Computed values

NZP-type SrTi4(PO4)6 by r²SCAN + SOC → spin splitting of the valence band 0.00 meV, valence-band spin-splitting constant 0.00 eV Å, spin splitting ΔCB 0.00 meV, spin-splitting strength α in the conduction band 0.00 eV Å
Ag3 I6 In1 O18 (P-1) by r²SCAN + SOC → spin splitting of the valence band 0.00 meV, valence-band spin-splitting constant 0.00 eV Å, spin splitting ΔCB 0.00 meV, spin-splitting strength α in the conduction band 0.00 eV Å